## Na3Ca2PuO6 [C2/m]
r2SCAN+U results
magnetic moment: 0.25 μB/atom

## La2Ni2Ga3 [C2/m]
r²SCAN results
σ_abs/V for a small spherical nanoparticle in water at λ = 400–700 nm: 17 μm²/μm³
σ_abs/V for a small spherical nanoparticle in water at λ = 700–1350 nm: 5.5 μm²/μm³

## Y2NiRuGa4 [Amm2]
r²SCAN results
ρλ product along the least favorable axis: 27.3 ×10⁻¹⁶ Ω m²

## Sc2InP [R-3m]
r²SCAN results
bulk modulus B0: 73 GPa

## RbPu3F10 [C2/m]
r2SCAN+U results
first-neighbor distance r(Pu–F): 2.29 Å
first-neighbor distance r(Rb–F): 2.88 Å

## CaYRh4Sn2 [P-6m2]
r²SCAN results
second-order elastic constant C11: 183 GPa
second-order elastic constant C12: 86.5 GPa
second-order elastic constant C13: 49.8 GPa
second-order elastic constant C33: 97.7 GPa
second-order elastic constant C44: 33.5 GPa

## Pd5AuBi [P4/mmm]
r²SCAN results
free-carrier plasma energy without interband screening: 5.44 eV
minimum Drude plasma frequency over polarization directions: 5.14 eV
energy of the lowest plasmon mode: 21.88 eV
−ε′/ε″ (633 nm): 0.50
total solar absorptance of an opaque surface: 34 %
luminous transmittance T_lum for a 10 nm thin film: 26 %

## CsPbScI6 [P312]
HSE results
calculated bandgap: 3.42 eV

## K2BaCdP2 [Pmc21]
r2SCAN + SOC results
SOC-induced valence-band spin splitting: 5 meV
linear spin-splitting coefficient for holes: 0.19 eV Å
conduction-band spin splitting: 0.00 meV
CB spin-splitting coefficient α: 0.07 eV Å

## CuInHfSe3 [Cmcm]
r²SCAN results
energy above the hull (EAH): 74 meV/atom
cohesive energy (E_coh): 4.30 eV per atom
crystal density: 7.05 g/cm^3
formation energy E_f calculated with spin–orbit coupling (SOC): -0.926 eV per atom

## VCrGa [I4mm]
r²SCAN results
bulk modulus B0: 122 GPa

## Y5Cu4Al [P4/mmm]
r²SCAN results
interband ε2 at 3 eV: 9.4
interband ε2 at 5 eV: 7.6

## Ga2AlCrS6 [C2/c]
r²SCAN results
magnetic moment: 0.00 μB/atom

## Sc4Ir3Ag [R-3m]
r²SCAN results
average partial charge on scandium by Bader partitioning: 1.61 e
average partial charge on iridium by Bader partitioning: -1.87 e
average partial charge on silver by Bader partitioning: -0.83 e

## Ba3Ag4In2 [C2/m]
r²SCAN results
interband ε2 at 3 eV: 5.4
interband ε2 at 5 eV: 4.5

## Sr3Zn2Si3 [Cmcm]
r²SCAN results
average volume of strontium atoms by Bader partitioning: 20.4 Å³
average volume of zinc atoms by Bader partitioning: 21.7 Å³
average volume of silicon atoms by Bader partitioning: 31.5 Å³

## Li5H4F [R-3m]
r2SCAN shifted to the HSE06 gap results
direct-transition absorption onset at α = 1 × 10⁴ cm⁻¹: 4.71 eV
calculated onset–gap separation (E_onset − E_gap): 0.00 eV
direct-transition absorption onset at α = 10 × 10⁴ cm⁻¹: 4.76 eV
589 nm absorption coefficient due to k-conserving transitions: 0.00 per μm
η_max of an ideal 0.5 μm thick solar cell (direct transitions only): 0.0 %

## SrCaBiI [R-3m]
HSE results
calculated minimum direct band gap: 2.54 eV
calculated energy gap including spin-orbit interaction: 1.95 eV
calculated Eg^dir (with SOC): 2.06 eV

## MgPd3In3 [R-3m]
r²SCAN results
second-order elastic constant C11: 159 GPa
second-order elastic constant C12: 74.9 GPa
second-order elastic constant C13: 73.6 GPa
second-order elastic constant C33: 196 GPa
second-order elastic constant C44: 30.9 GPa
second-order elastic constant C14: 15.0 GPa

## C20H28CuN10O8 [P-1]
r2SCAN+rVV10 results
electron DOS effective mass: 15 m_0
NC (300 K): 1.5e+21 cm⁻³
energy separation to the next conduction band of the same spin: 1.56 eV
energy separation to the opposite-spin conduction band minimum: 1.57 eV
hole density-of-states effective mass: 15 m_0
effective density of states for holes at room temperature: 1.4e+21 cm⁻³

## Sn2TeS [Pmc21]
HSE results
calculated minimum direct band gap: 0.90 eV
calculated energy gap including spin-orbit interaction: 0.41 eV
calculated Eg^dir (with SOC): 0.86 eV

## FeOF [P21/c]
r2SCAN+U results
electron effective mass along [101]: 13 m_0
effective electron mass at 8° to the [10−1] direction: 21 m_0

## K3NpSn2Se6 [C2/m]
r2SCAN+rVV10 results
band center ε_5s − EF of occupied Sn states: -5.66 eV
number of 5p electrons per tin atom in filled states: 1.7
number of 4p electrons per selenium atom in filled states: 4.7
band center ε_4p − EF of occupied Se states: -2.42 eV

## Mg2RhIr [Cm]
r²SCAN results
Drude plasma energy ħΩ_p: 4.25 eV
square root of the mean-square Fermi velocity: 6.17 ×10⁵ m/s
ρ·λ: 17.9 ×10⁻¹⁶ Ω m²
minimum plasma frequency: 3.20 eV
ωp,max: 5.13 eV
resistivity scaling figure of merit ρλ for the best axis: 12.7 ×10⁻¹⁶ Ω m²

## Pd6CuIn [P4/mmm]
r²SCAN results
volume per atom: 15.1 Å³/atom

## Pt4AuSe8 [F-43m]
r²SCAN results
calculated bandgap: 0.00 eV

## BaTb2S4 [Pnma]
r2SCAN+rVV10 results
principal EFG component Vzz at the Ba site: 3.31 ×10²¹ V/m²
EFG asymmetry parameter η at the Ba site: 0.86
magnitude of CQ(Ba): 18.9 MHz
max. NQR freq. (Ba): 10.5 MHz

## WAl5 [P6322]
r²SCAN results
ρλ product along the least favorable axis: 28.2 ×10⁻¹⁶ Ω m²

## RbBeInCl4 [P21/m]
r2SCAN+rVV10 results
principal EFG component Vzz at the Rb site: -2.56 ×10²¹ V/m²
EFG asymmetry parameter η at the Rb site: 0.24
magnitude of CQ(Rb): 8.27 MHz
max. NQR freq. (Rb): 4.18 MHz
principal EFG component Vzz at the Be site: -0.048 ×10²¹ V/m²
EFG asymmetry parameter η at the Be site: 0.56

## Li2AgZnF8 [Cmmm]
r²SCAN results
position of the reflectivity dip: 480 nm
reflectance at the dip: 10 %

## NiRuP [P4/nmm]
r²SCAN results
average partial charge on nickel by Bader partitioning: 0.18 e
average partial charge on ruthenium by Bader partitioning: 0.03 e
average partial charge on phosphorus by Bader partitioning: -0.21 e

## Ag2MnPdCl6 [R3]
r2SCAN+U results
site-projected magnetic moment of Mn: 4.41 Bohr magnetons
site-projected magnetic moment of Pd: -1.19 Bohr magnetons